First-principles data

PBEsol ΔSCF on r2SCAN geometries gives antisite Ga on the Sb sublattice in zincblende GaSb (charge -2, atom: Sb with 4 Ga at 2.64 to 2.69 Å, 4.3 Å from the defect) (remark: such values missed their lab check, which had only other elements; one k-point can split like atoms by about 0.3 eV) a Sb 3d core-electron binding energy shift (ΔCEBE) relative to the pristine lattice of -0.42 eV.

r2SCAN ΔSCF predicts that a Sb substitutional complexed with a Pt substitutional in diamond cubic Si (charge -1, atom: Sb with 3 Si at 2.53 to 2.54 Å and 1 Pt at 2.55 Å, part of the defect) (remark: such values missed their lab check, which had only other elements; the ground state's spin is unsure; one k-point can split like atoms by about 0.3 eV) has a Sb 3d core-level shift with respect to Sb_Si in the +1 charge state of -1.27 eV, an initial-state Sb 3d binding-energy shift with respect to the Sb_Si defect with charge +1 of -1.24 eV and a final-state screening term in ΔEB(Sb 3d) relative to Sb_Si(q = +1) of -0.03 eV.